TaNb4N5 in P-6m2 | GGA-PBEsol | length of lattice vector a: 2.932 angstrom | unit-cell edge length c: 14.30 angstrom | mass per unit volume: 9.710 g/cc | average nearest-neighbour interatomic distance: 2.214 angstrom
Os4GeSi3 in R3, -3% biaxial strain parallel to (11-20) | GGA-PBE (remark: doubtful: the gap is so narrow that the bands may be inverted) | hole eff. mass (directional harmonic avg.): 1.122 m_0
Y2GeSiO7 in C2/m, -3% uniaxial strain along [100], other dimensions held | GGA-PBEsol | average nearest-neighbour interatomic distance: 1.773 angstrom | distance from germanium to the closest atom in its first coordination shell: 1.720 angstrom | maximum distance from Ge to its first-shell neighbors: 1.749 angstrom
Mn2SSe in P-6m2, under an applied pressure of 4 GPa | PBE+D2 | magnetization M: 1.05 μB/atom
CdHgS2 in P-4m2, -1.5% biaxial strain parallel to (001) | HSE | calculated bandgap: 0.91 eV
BaSnHf2O6 in Pmm2 | r²SCAN | length of lattice vector a: 4.144 angstrom | b lattice parameter: 8.285 angstrom | unit-cell edge length c: 4.165 angstrom | mass per unit volume: 8.233 g/cc | average nearest-neighbour interatomic distance: 2.153 angstrom | distance from oxygen to the closest atom in its first coordination shell: 1.997 angstrom
SnSi5 in P31m | PW91 | hole eff. mass (directional harmonic avg.): 0.210 m_0
Na3AgH4O4 in Cm | RPBE (remark: doubtful: it includes the strain energy of another functional's geometry) | formation energy per atom: -0.96 eV per atom